Within HSE06 on r2SCAN geometries, an O atom (neighbours In at 2.15 Å (which has 6 O), In at 2.22 Å (6 O), Zn at 2.26 Å (3 O), In at 2.45 Å (5 O), In at 2.46 Å (6 O); 2.69 Å from the defect) at an O vacancy holding one H (charge 0; as H on metal; the missing O was bonded to 1 In and 2 Zn; nearest metals Zn at 1.3 Å, Zn at 2.1 Å, In at 2.1 Å, Ga at 3.1 Å and Zn at 3.7 Å) in a-InGaZnO4 (low density, 5.53 g/cc) (remark: a learned potential made the glass; it may ionize in a larger cell; this form is never the stable one in HSE06) is found to have a site-projected s spin magnetisation (PAW sphere) of 0.017 electrons and a spin-up minus spin-down p occupancy of the atom's PAW sphere of 0.084 electrons.